When a sheet of Si2Ge2H is calculated with DFT (r2SCAN), the EA is 3.83 eV.